- V4IrGaC2 (space group P-6m2): r²SCAN (ρλ)_max (worst transport axis) 33.5 ×10⁻¹⁶ Ω m²
- Y2RhPt (space group Pmc2_1): r²SCAN (ρλ)_max (worst transport axis) 22.9 ×10⁻¹⁶ Ω m²
- Ti4C2BiAs (space group P-6m2): r²SCAN (ρλ)_max (worst transport axis) 52.6 ×10⁻¹⁶ Ω m²
- Mg4Pd3Pt2 (space group P-3m1): r²SCAN (ρλ)_max (worst transport axis) 14.1 ×10⁻¹⁶ Ω m²
- Sr2NiZn7 (space group P-4m2): r²SCAN (ρλ)_max (worst transport axis) 24.6 ×10⁻¹⁶ Ω m²
- Mg6Rh (space group Cmcm): r²SCAN (ρλ)_max (worst transport axis) 19.1 ×10⁻¹⁶ Ω m²
- Cu4Au4Ga (space group I4/mmm): r²SCAN (ρλ)_max (worst transport axis) 9.89 ×10⁻¹⁶ Ω m²
- YZr4Zn5 (space group P4/mmm): r²SCAN (ρλ)_max (worst transport axis) 65.1 ×10⁻¹⁶ Ω m²
- TaVMo6 (space group Cmmm): r²SCAN (ρλ)_max (worst transport axis) 9.25 ×10⁻¹⁶ Ω m²
- Ti4Ir5Al (space group P4/mmm): r²SCAN (ρλ)_max (worst transport axis) 47.3 ×10⁻¹⁶ Ω m²
- BaRh3B2 (space group P6/mmm): r²SCAN (ρλ)_max (worst transport axis) 25.5 ×10⁻¹⁶ Ω m²
- NiFeSe2 (space group P-4m2): r2SCAN+rVV10 (ρλ)_max (worst transport axis) 188 ×10⁻¹⁶ Ω m²
- Sr2PdSn (space group Amm2): r²SCAN (ρλ)_max (worst transport axis) 65.6 ×10⁻¹⁶ Ω m²
- Ba2RhPtGa6 (space group R-3m): r²SCAN (ρλ)_max (worst transport axis) 34.1 ×10⁻¹⁶ Ω m²
- Ba3Ga2SnGe (space group Imm2): r²SCAN (ρλ)_max (worst transport axis) 325 ×10⁻¹⁶ Ω m²
- Mg2MnPd4Sb (space group R-3m): r²SCAN (ρλ)_max (worst transport axis) 34.8 ×10⁻¹⁶ Ω m²
- Sc3PdPtIn3 (space group P-6): r²SCAN (ρλ)_max (worst transport axis) 26.1 ×10⁻¹⁶ Ω m²
- Ce2Zn5Sn (space group Cmcm): r²SCAN (ρλ)_max (worst transport axis) 60.8 ×10⁻¹⁶ Ω m², transport spin polarization P_t -27 %
- Ca2RuAl3 (space group P6_3/mmc): r²SCAN (ρλ)_max (worst transport axis) 24.2 ×10⁻¹⁶ Ω m²
- Y6Zn5Si (space group Cmmm): r²SCAN (ρλ)_max (worst transport axis) 27.2 ×10⁻¹⁶ Ω m²
- Pt9Zn2Sb (space group P4/mmm): r²SCAN (ρλ)_max (worst transport axis) 27.2 ×10⁻¹⁶ Ω m²
- Ba2LaAu (space group P4mm): r²SCAN (ρλ)_max (worst transport axis) 80.0 ×10⁻¹⁶ Ω m², transport spin polarization P_t -19 %
- HfZrPt2Cu2In2 (space group P-4m2): r²SCAN (ρλ)_max (worst transport axis) 23.0 ×10⁻¹⁶ Ω m²
- Y6PtSe5 (space group C2/m): r²SCAN (ρλ)_max (worst transport axis) 78.5 ×10⁻¹⁶ Ω m²
- CrFeNi2 (space group P4/mmm): r²SCAN (ρλ)_max (worst transport axis) 29.7 ×10⁻¹⁶ Ω m²
- Ti2Co2PdAl5 (space group P4/mbm): r²SCAN (ρλ)_max (worst transport axis) 23.6 ×10⁻¹⁶ Ω m²
- CrNbSe5 (space group P2_1/m): r2SCAN+rVV10 (ρλ)_max (worst transport axis) 186 ×10⁻¹⁶ Ω m², transport spin polarization P_t 23 %
- LaPt4Al6 (space group P-6m2): r²SCAN (ρλ)_max (worst transport axis) 20.9 ×10⁻¹⁶ Ω m²
- NbMo2 (space group I4/mmm): r²SCAN (ρλ)_max (worst transport axis) 9.78 ×10⁻¹⁶ Ω m²
- Ca2PtZn3 (space group P6_3/mmc): r²SCAN (ρλ)_max (worst transport axis) 14.2 ×10⁻¹⁶ Ω m²
- MgInSn (space group P2/m): r²SCAN (ρλ)_max (worst transport axis) 11.1 ×10⁻¹⁶ Ω m²
- La4YTe5 (space group I4/mmm): r2SCAN+rVV10 (ρλ)_max (worst transport axis) 22.4 ×10⁻¹⁶ Ω m²